PBEsol gives the (11-20) surface of Y2Sc2Si3 in P-6m2 (11.8 Å film) an electron work function of 3.78 eV. In experiments on SiC (hexagonal (listed as wurtzite), P63mc), the work function is 4.4 eV. PBEsol gives the (100) surface of SiC in C2/m (5.0 Å film) (remark: doubtful) an electron work function of 4.51 eV. RPBE+D3 predicts that a LiGeSi(11-20) slab in R3m, No. 160 (7.7 Å film) has an electron work function of 3.25 eV. LDA predicts that a (111)-oriented surface of awaruite (Ni₃Fe) (8.0 Å film) has an electron work function of 5.46 eV. PBEsol predicts that a NiAs-type ZrTe(10-10) slab in P6₃/mmc, No. 194 (12.8 Å film) has an electron work function of 3.73 eV. optB88-vdW predicts that a (100) film of Cu₃Sb (about 9 Å thick) has an electron work function of 4.59 eV. PBE predicts that the (100) surface of FeSbAs in Pmn21 (7.6 Å film) (remark: doubtful) has an electron work function of 4.43 eV. PBE predicts that the (11-20) surface of TaNbN2 in P-6m2 (8.8 Å film) has an electron work function of 4.25 eV. PBEsol predicts that a B2 AuMg(110) slab in Pm-3m, No. 221 (9.2 Å film) has an electron work function of 4.16 eV. PBEsol predicts that a TaNbC(11-20) slab in P3m1, No. 156 (6.2 Å film) has an electron work function of 3.56 eV. LDA+U predicts that a sheet of CuSnO₂ in P4mm, No. 99 (3 layers) (remark: doubtful) has an electron work function of 5.31 eV. r²SCAN gives a B2 RhAl(110) slab (12.7 Å film) an electron work function of 4.95 eV.